compound & symmetry & case & functional & remark & result \\
\hline
Zn4MnSe4S & Imm2 & - & Boltzmann equation in the hybrid HSE06 & - & off-diagonal fraction κOD/κL at 300 K from phonon Boltzmann transport at the HSE06 level 1.62 %; mean relative phonon linewidth at 300 K (BTE, HSE06) 1.17 % \\
orthorhombic Zr2Co2Pb & No. 65 & (010) face & DFT (r2SCAN) & - & γ_surf 1.2 J/m^2 \\
CuSb3 & R-3m & - & the bands' velocities (r2SCAN, with PBEsol's spin-orbit correction) & - & plasma energy ħω_p calculated with r2SCAN, including any SOC shift 8.06 eV \\
orthorhombic cesium difluorophosphate & No. 62 & - & DFT (r2SCAN) & - & density 3.39 g/cm³; decomposition energy (negative if stable) -3 meV/atom; cohesive energy (E_coh) 4.62 eV/atom \\
tetragonal La2InBi4 & No. 115 & - & r2SCAN+rVV10 & - & ΔEf -0.8 eV/atom \\
hexagonal Hg4In2O7 & No. 194 & - & hybrid DFT (HSE06) & - & calculated band gap 0.0 eV \\
tetragonal RbHI2 & No. 140 & - & Boltzmann equation in r2SCAN & - & mean relative phonon linewidth at 300 K (r2SCAN) 14.5 % \\
orthorhombic RbCdScTe3 & No. 63 & - & hybrid DFT (HSE06) & with a line 73% as strong at 75 cm⁻¹ & frequency of the highest-intensity Raman-active mode at the HSE06 level 133 cm⁻¹ \\
orthorhombic Pr4GaGe3 & No. 25 & - & r2SCAN+rVV10 & - & ΔEf -0.9 eV/atom \\
tetragonal KAl2Ge2 & No. 139 & - & DFT (r2SCAN) & - & compression modulus 31 GPa \\
CdAlSbSe & R3m & - & DFT (r2SCAN) & - & ΔEf -0.5 eV/atom \\
Hf2CuGa3 & P3m1 & (11-20) surface & DFT (r2SCAN) & - & γ_surf 1.6 J/m^2 \\
orthorhombic beryllium ferrite & No. 62 & - & r2SCAN+U & - & calculated minimum vertical gap between the valence and conduction bands 1.86 eV \\
tetragonal Mg2SnSiN4 & No. 121 & - & DD-r2SCANH with spin-orbit coupling & - & DD-r2SCANH minimum direct gap minus fundamental gap 0.51 eV \\
hexagonal NdZn3P3 & No. 194 & - & hybrid DFT (HSE06) & - & high-frequency dielectric constant 11.40; minimum optical phonon frequency at q = 0 -17 cm⁻¹; max. Gamma-point phonon frequency (incl. LO/TO splitting) 355 cm⁻¹ \\
trigonal Nd3Ga5SiO14 & No. 143 & - & DFT (r2SCAN) & - & ΔEf -2.8 eV/atom \\
tetragonal Ca4Bi2O & No. 139 & - & r2SCAN+rVV10 & - & density 5.40 g/cm³; decomposition energy (negative if stable) -65 meV/atom; cohesive energy (E_coh) 4.16 eV/atom \\
rhombohedral KBaYB6O12 & No. 146 & (01-15) face & DFT (r2SCAN) & - & γ_surf 0.4 J/m^2 \\
La2Ni4ZnGe3 & P-4m2 & - & DFT (r2SCAN) & - & r2SCAN resistivity of a square wire of width 8 nm at 300 K, including any spin-orbit correction 53.7 μΩ cm; Drude relaxation time at 300 K (r2SCAN, with any spin-orbit correction) 7.4 fs; phonon contribution to the resistivity at 77 K from Ziman's formula with the r2SCAN functional and any spin-orbit coupling (SOC) correction 8.99 μΩ cm; r2SCAN plasma frequency 3.81 eV; r2SCAN phonon-limited temperature coefficient of resistivity α at 300 K with any correction for spin-orbit coupling 0.349 % per K; resistivity anisotropy ρ_max/ρ_min (r2SCAN, with any spin-orbit correction) 1.56 \\
hexagonal sodium chromite & No. 194 & - & r2SCAN+U & - & thermal-conductivity-weighted median phonon mean free path Λ50 at 300 K (Boltzmann transport, r2SCAN with Hubbard U) 29.5 nm; four-phonon contribution to the total scattering rate of heat-carrying phonons at 300 K (BTE, r2SCAN+U) 6.0 % \\
Rb2NaMoCl6 & Fm-3m & - & HSE06 with independent particles, at long wavelengths & - & static-limit birefringence Δn(0) at the HSE06 independent-particle level 0.002; zero-frequency refractive index n(0) from HSE06 bands in the IPA 1.70 \\
trigonal Ti8Al4CN3 & No. 164 & - & DFT (r2SCAN) & - & density 4.27 g/cm³; decomposition energy (negative if stable) 3 meV/atom; cohesive energy (E_coh) 5.78 eV/atom; total DOS at the Fermi energy 0.45 per eV per atom \\
cubic NaTaN2 & No. 227 & - & hybrid DFT (HSE06) & - & calculated minimum vertical gap between the valence and conduction bands 0.96 eV \\
CdAl4As4Se & Cm & - & r2SCAN+rVV10 & - & ΔEf -0.6 eV/atom \\